{"compound": "AgCu₂PS₄", "space_group": "Pmn2₁, no. 31", "system": "Co atom occupying a P lattice site (Co_P), 1/4 substitution", "method": "PBEsol+DMFT", "largest local d moment surviving at long times in the paramagnet [μ_B]": 0.165, "maximum instantaneous local moment of a d shell [μ_B]": 1.441}
{"compound": "Cd₃HgS₃Te", "space_group": "P1, no. 1", "method": "SevenNet-l3i5 (machine-learned potential)", "atomic volume [Å³/atom]": 28.7}
{"compound": "InSbTe3", "space_group": "Pnma", "system": "sheet, 1 layer", "method": "r2SCAN+rVV10+SOC", "conduction-band effective mass [m_e]": 0.69}
{"compound": "Cd₃PbS₄", "space_group": "Pm-3m, no. 221", "method": "r2SCAN+rVV10", "electronic DOS in a window of about ±0.4 eV centered on the Fermi energy [states/eV per atom]": 0.105, "enthalpy of mixing ΔH_mix from the Fm-3m end members PbS and CdS [meV atom⁻¹]": 61.46}
{"compound": "MgCd₂ZnO₄(010) slab", "space_group": "C2/m, no. 12", "system": "film 6.3 angstroms in thickness", "method": "DFT-r2SCAN", "calculated Eg [eV]": 0.56}
{"compound": "La₃Ga₃Al", "space_group": "P-1, no. 2", "system": "neutral antisite Al on the La sublattice (Al_La) (next to 2 Al, 6 Ga and 4 La), supercell size: 28 atoms", "method": "HSEsol", "electronic DOS in a window of about ±0.4 eV centered on the Fermi energy [states/eV per atom]": 0.449}
{"compound": "PdAu₂Sn₆", "system": "thin film exposing the (100) face, about 10 Å thick, orientation given in the ordered crystal's axes, with lead in place of the outermost tin", "method": "DFT-r2SCAN", "E_vac − EF [eV]": 4.18}
{"compound": "CuFe2S3", "space_group": "Pnma", "system": "neutral Cu vacancy, 24-atom cell, from the pure elements", "method": "vdW-DF-C09", "remark": "doubtful: it includes the strain energy of another functional's geometry", "ΔEf [eV]": 0.50}
{"compound": "MgZn₂NiO₄", "space_group": "Cmmm, no. 65", "method": "DFT-r2SCAN", "bulk modulus [GPa]": 191}
{"compound": "NbPt12Zn3", "space_group": "P4/mmm", "system": "Ga substituting for Pt (site 2 of 5), 1 in 24", "method": "DFT-r2SCAN", "electronic DOS in a window of about ±0.4 eV centered on the Fermi energy [states/eV per atom]": 0.574}
{"compound": "Sc3RuAl3Sn2", "space_group": "P-62m", "system": "(10-10) surface, 12.0 Å film", "method": "DFT-PBEsol", "E_surf [J/m^2]": 1.26}
{"compound": "RhPt(110) slab", "space_group": "I4₁/amd, no. 141", "system": "film 9.5 angstroms in thickness", "method": "DFT-r2SCAN", "E_vac − EF [eV]": 4.99}